First-principles data

DFT-r2SCAN predicts that Nb₂Ge in I4/mcm, #140 has a rigidity modulus of 94 GPa and an E of 242 GPa.
DFT-r2SCAN gives antiperovskite InNi₃N a rigidity modulus of 72 GPa and an E of 194 GPa.
DFT-r2SCAN predicts that Ti₂La₂Na₂SiO₁₀ in I4/mmm, #139 has a rigidity modulus of 69 GPa and an E of 177 GPa.
r²SCAN+rVV10 predicts that CdBaSiTe₄ in Ama2, #40 has a rigidity modulus of 14 GPa and an E of 35 GPa.
r²SCAN+rVV10 predicts that SnCaTe₂ in R3̄m, #166 has a rigidity modulus of 26 GPa and an E of 65 GPa.
DFT-r2SCAN gives Be₄BPS₄ in Pmn2₁, #31 a rigidity modulus of 83 GPa and an E of 198 GPa.
DFT-r2SCAN predicts that Fe5Pt4Ge in P4/m has a rigidity modulus of 78 GPa and an E of 208 GPa.
DFT-r2SCAN gives Hg₁₀PbGe₄Te₂₀ in I4̄, #82 a rigidity modulus of 14 GPa and an E of 36 GPa.
DFT-r2SCAN predicts that Nb₅N₆ in P6₃/mcm, #193 has a rigidity modulus of 166 GPa and an E of 419 GPa.
DFT-r2SCAN gives AlNi₄Ti₂Ge in P4/mmm, #123 a rigidity modulus of 49 GPa and an E of 136 GPa.
DFT-r2SCAN predicts that β-CuI in P3̄m1, #164 has a rigidity modulus of 8 GPa and an E of 22 GPa.
DFT-r2SCAN gives Hf₄ScC₅ in I4/m, #87 a rigidity modulus of 164 GPa and an E of 396 GPa.
DFT-r2SCAN predicts that Rh₂HoP₂ in I4/mmm, #139 has a rigidity modulus of 56 GPa and an E of 152 GPa.
DFT-r2SCAN gives GaScSr₂Se₅ in Cmc2₁, #36 a rigidity modulus of 25 GPa and an E of 63 GPa.
DFT-r2SCAN gives Ti₈CN₄ in P4̄m2, #115 a rigidity modulus of 111 GPa and an E of 285 GPa.
DFT-r2SCAN gives GaPtNi₂ in P4/mmm, #123 a rigidity modulus of 92 GPa and an E of 240 GPa.